Simulation summary

compound; space group; theory; remark; result
Nb₃Si₂(100) [P4/mbm] on a Hf₅Te₄(110) [I4/m] substrate, coincidence cell 2; -; r2SCAN+rVV10; -; "work of separation 2.11 J/m²; shortest distance across 2.62 Å; contact potential -0.0674 eV"
scandium oxybromide/tungsten disulfide vdW heterojunction; -; r2SCAN+rVV10; -; "binding energy 12.6 meV/Å²; spacing 3.45 Å; interface dipole -0.0503 eV"
silica(001) [I4̄2d] on a cadmium cyanamide (011̄2) [R3̄m] substrate; -; r2SCAN+rVV10; -; "work of separation 1.69 J/m²; shortest distance across 1.74 Å; interface dipole 3.12 eV"
Ca₃Ti₂O₇(100) [Cmc2₁] grown on bismuth oxyfluoride (001) [P4/nmm]; -; r2SCAN+rVV10 with HSE06 band edges; -; "valence offset (film less substrate) 0.994 eV; conduction offset (film less substrate) 0.823 eV"
scandium oxide (110) [Ia3̄] on a potassium hexachlorostannate (110) [Fm3̄m] substrate, coincidence cell 2; -; r2SCAN+rVV10; -; "work of separation 0.304 J/m²; shortest distance across 2.65 Å; interface dipole -0.0238 eV"
niobium diarsenide (201̄) [C2/m] on a lithium cyanamide (100) [I4/mmm] substrate; -; r2SCAN+rVV10; -; "shortest distance across 2.18 Å; interface dipole 1.61 eV"
tantalum ditelluride (201̄) [C2/m] on a Zn₂PN₃(100) [Cmc2₁] substrate, coincidence cell 2; -; r2SCAN+rVV10; -; "shortest distance across 2.86 Å; interface dipole -0.160 eV"
gold(111) [Fm3̄m] contact on thallium indium disulfide (0001) [P6₃/mmc]; -; r2SCAN+rVV10 with HSE06 band edges; this method failed a lab check: a barrier's change between two metals on one substrate; "electron barrier 0.310 eV; hole barrier 0.473 eV"
Rb₂Se₂O₇(100) slab; C2/c, no. 15; r²SCAN; -; ionization energy 7.18 eV
yttrium disilicide (112̄0) [P6/mmm] on a BaAgSb(101̄0) [P6₃/mmc] substrate; -; r2SCAN+rVV10; -; "shortest distance across 2.40 Å; interface dipole 0.0428 eV"
NbBO₄(110) [I4₁/amd] grown on thallium iodide (010) [Cmcm]; -; r2SCAN+rVV10 with HSE06 band edges; -; "valence offset (film less substrate) -3.74 eV; conduction offset (film less substrate) -1.68 eV"
AlInN₂(100) [Pmc2₁] [wurtzite (11-20)] grown on cesium peroxide (011) [Immm]; -; r2SCAN+rVV10 with HSE06 band edges; -; "valence offset (film less substrate) -1.36 eV; conduction offset (film less substrate) -2.07 eV"
hafnium disulfide (0001) [P3̄m1] on a strontium selenide (100) [Fm3̄m] substrate; -; r2SCAN+rVV10; -; "work of separation 0.321 J/m²; shortest distance across 3.45 Å; interface dipole 0.440 eV"
praseodymium(0001) [P6₃/mmc] on a magnesium(0001) [P6₃/mmc] substrate; -; r2SCAN+rVV10; -; "work of separation 1.65 J/m²; shortest distance across 3.17 Å; contact potential -0.512 eV"
strontium hydride (001) [Pnma] grown on indium phosphide (110) [F4̄3m]; -; r2SCAN+rVV10 with HSE06 band edges; -; "valence offset (film less substrate) -1.68 eV; conduction offset (film less substrate) 1.14 eV"
silver aluminate (101̄0) [P6₃/mmc] on a strontium titanate (110) [Pm3̄m] substrate; -; r2SCAN+rVV10; -; "work of separation 0.706 J/m²; shortest distance across 2.03 Å; interface dipole 1.05 eV"
L21 GaTiFe₂; -; r²SCAN; -; "density 7.19 g/cm³; energy above competing phases 103 meV/atom; cohesive energy 4.40 eV/atom; states at Fermi level 1.41 per eV per atom"
phosphorus pentoxide (100) [Pnma] on a cadmium sulfide (112̄0) [P6₃mc] substrate; -; r2SCAN+rVV10; -; "work of separation 0.141 J/m²; shortest distance across 2.60 Å; interface dipole -0.305 eV"
niobium diselenide (0001) [P6₃/mmc] on a cobalt monosilicide (111) [P2₁3] substrate, coincidence cell 4; -; r2SCAN+rVV10; -; "work of separation 1.58 J/m²; shortest distance across 2.29 Å; contact potential 0.828 eV"
AlInN₂; Pna2₁, no. 33; r²SCAN; -; "shear modulus 90 GPa; Young's modulus 230 GPa"
molybdenum(110) [Im3̄m] contact on zinc phosphide (100) [P4₂/nmc], coincidence cell 2; -; r2SCAN+rVV10 with HSE06 band edges; this method failed a lab check: a barrier's change between two metals on one substrate; "electron barrier 0.798 eV; hole barrier 0.373 eV"
NbPd₃(001) [I4/mmm] contact on lanthanum nitride (100) [Fm3̄m]; -; r2SCAN+rVV10 with HSE06 band edges; this method failed a lab check: a barrier's change between two metals on one substrate; "electron barrier -0.610 eV; hole barrier 1.25 eV"
I4/mmm SrO2(001) on P212121 BaSiO3(001); -; r2SCAN+rVV10 with HSE06 band edges; -; "valence offset (film less substrate) 0.956 eV; conduction offset (film less substrate) -0.799 eV"
lanthanum monosulfide (100) [Fm3̄m] on an InGaP₂(100) [P4̄m2] [zincblende (110)] substrate; -; r2SCAN+rVV10; this method failed a lab check: work of separation; work of separation 1.22 J/m²
tin disulfide/germanium monohydride vdW heterojunction; -; HSE06 with r2SCAN's spin-orbit shift; unreliable, as it has next to no gap; "calculated lower sheet's gap 1.95 eV; calculated upper sheet's gap 2.46 eV"
MgPdF₆(011̄2) [R3̄] on a SrSi₆N₈(010) [Imm2] substrate; -; r2SCAN+rVV10; -; "work of separation 3.70 J/m²; shortest distance across 1.60 Å; interface dipole 1.39 eV"
CaCuGe2; Cmcm; r²SCAN; -; "density 5.42 g/cm³; energy above competing phases 21 meV/atom; cohesive energy 3.88 eV/atom; states at Fermi level 0.27 per eV per atom"
Yb₃Ge₅/SiGe(100); -; r2SCAN with HSE06 band edges; -; "electron barrier 0.407 eV; hole barrier 0.627 eV"
titanium nitride (100) [Fm3̄m] on a BaAgP(101̄0) [P6₃/mmc] substrate; -; r2SCAN+rVV10; -; "shortest distance across 2.34 Å; interface dipole -0.390 eV"
SrLaN4; P4/mmm; r²SCAN; -; volume 14.8 Å³/atom
platinum(110) [Fm3̄m] on a tungsten(110) [Pm3̄n] substrate, coincidence cell 3; -; r2SCAN+rVV10; -; "work of separation 5.96 J/m²; shortest distance across 2.58 Å; contact potential 0.861 eV"
La₄Ti₃O₁₂(011̄2) [R3̄] on a magnesium fluoride (101) [P4₂/mnm] substrate; -; r2SCAN+rVV10; -; "work of separation 1.39 J/m²; shortest distance across 1.97 Å; interface dipole -3.01 eV"